DFT results

Formula	Space group	System	Method	Remark	¹⁷⁵Lu hyperfine tensor principal value of least absolute size [MHz]	Principal ¹⁷⁵Lu hyperfine value (middle in size) [MHz]	Principal ¹⁷⁵Lu hyperfine value (largest in size) [MHz]
HfO2	Pca21	Lu on Hf's site, charge 0, spin 1/2, about C1 symmetry, nucleus: Lu with 7 O at 2.13 to 2.43 Å, part of the defect, 4.66 Å from the atom with the most spin	hybrid DFT (HSE06)	a lower, rearranged state exists; the defect's images may have set the spin's place; the electron may be partly the host's own; the isotropic part lacks core polarization	-10.4	-11.2	16.3